GGA-PBEsol predicts that Fe2PdMn5Co (Cm) (remark: doubtful) has a density of 9.177 g/cm³, a mean distance to the nearest neighbour of 2.421 Å, a lattice constant a of 7.922 Å, a lattice constant b of 3.522 Å, a lattice constant c of 7.566 Å and a β of the conventional cell of 108.9 °. HSE predicts that monoclinic ScCuSeS (Cm, no. 8) has a density of 4.625 g/cm³, a mean distance to the nearest neighbour of 2.399 Å, a lattice constant a of 6.619 Å, a lattice constant b of 11.46 Å, a lattice constant c of 6.237 Å and a β of the conventional cell of 90.10 °. r²SCAN gives orthorhombic TiV3O8 (Immm, no. 71) a density of 4.570 g/cm³, a mean distance to the nearest neighbour of 1.915 Å, a lattice constant a of 5.757 Å, a lattice constant b of 6.427 Å, a lattice constant c of 6.455 Å and a mean distance from V to its 6 nearest neighbours of 1.923 Å. r2SCAN+D3(BJ) gives Bi2SSeTe (C2/m) a density of 7.224 g/cm³, a mean distance to the nearest neighbour of 2.906 Å, a lattice constant a of 20.15 Å, a lattice constant b of 4.173 Å, a lattice constant c of 7.217 Å and a β of the conventional cell of 95.84 °. HSE gives monoclinic Mg2Cd4Se2S3Te (Cm, no. 8) a density of 4.461 g/cm³, a mean distance to the nearest neighbour of 2.548 Å, a lattice constant a of 22.07 Å, a lattice constant b of 4.261 Å, a lattice constant c of 7.392 Å and a β of the conventional cell of 109.5 °. r²SCAN predicts that rhombohedral ZrPtNi3Pd (R3m, no. 160) has a density of 11.60 g/cm³, a mean distance to the nearest neighbour of 2.543 Å, a lattice constant a of 4.816 Å, a lattice constant c of 12.16 Å, a mean distance from Ni to its 6 nearest neighbours of 2.424 Å and a mean distance from Pd to its 6 nearest neighbours of 2.458 Å. r²SCAN gives RuCo2Rh3Al6 (Pmm2) a density of 7.573 g/cm³, a mean distance to the nearest neighbour of 2.512 Å, a lattice constant a of 2.940 Å, a lattice constant b of 5.846 Å, a lattice constant c of 8.798 Å and a mean distance from Rh to its 14 nearest neighbours of 2.725 Å. r²SCAN predicts that trigonal Ba2SrAl2SnO9 (P-3m1, no. 164) has a density of 6.068 g/cm³, a mean distance to the nearest neighbour of 2.105 Å, a lattice constant a of 5.598 Å, a lattice constant c of 6.847 Å, a mean distance from Sr to its 12 nearest neighbours of 2.770 Å and a mean distance from Ba to its 12 nearest neighbours of 2.813 Å. r2SCAN+D3(BJ) gives monoclinic BaCaLaN2 (P2/m, no. 10) a density of 4.610 g/cm³, a mean distance to the nearest neighbour of 2.530 Å, a lattice constant a of 6.511 Å, a lattice constant b of 3.749 Å, a lattice constant c of 10.27 Å and a β of the conventional cell of 98.23 °. r2SCAN+rVV10 predicts that triclinic ordered SnGeSe1.75S1.25 (P1, no. 1) has a density of 4.575 g/cm³, a mean distance to the nearest neighbour of 2.368 Å, a lattice constant a of 6.931 Å, a lattice constant b of 7.434 Å, a lattice constant c of 10.82 Å and a mean distance from Se to its nearest neighbour of 2.350 Å. r²SCAN gives orthorhombic LaYCoIn (Cmc21, no. 36) a density of 6.602 g/cm³, a mean distance to the nearest neighbour of 2.646 Å, a lattice constant a of 3.783 Å, a lattice constant b of 15.13 Å, a lattice constant c of 7.058 Å and a mean distance from La to its 2 nearest neighbours of 2.534 Å. r²SCAN gives monoclinic Cu2Ni4Pd (Cm, no. 8) a density of 9.675 g/cm³, a mean distance to the nearest neighbour of 2.466 Å, a lattice constant a of 8.040 Å, a lattice constant b of 3.590 Å, a lattice constant c of 5.622 Å and a β of the conventional cell of 97.90 °.